We ran PBEsol on rescaled r2SCAN geometries on H_i in Ta (elemental tantalum) in P42/mnm, tetragonal (another low site, H next to 4 Ta, 1.87 Å from the nearest ideal Ta site) (remark: not checked against measurements) and found that its energy relative to the most stable r2SCAN site (H with 4 Ta neighbors) excluding zero-point energy is 0.14 eV.